DFT results

With rev-vdW-DF2, we obtain for Co(iPr-dad)2 adsorbed on Si-terminated CoSi2(111) precovered with 4.0 CH3 per nm² (1.49 nm² cell, iPr-dad: 1,4-diisopropyl-1,4-diazabutadiene) a largest C-C bond length inside the adsorbate of 1.53 angstrom, a d_max(Co-N) within the adsorbate of 1.88 angstrom and a d_max(C-N) within the adsorbate of 1.48 angstrom.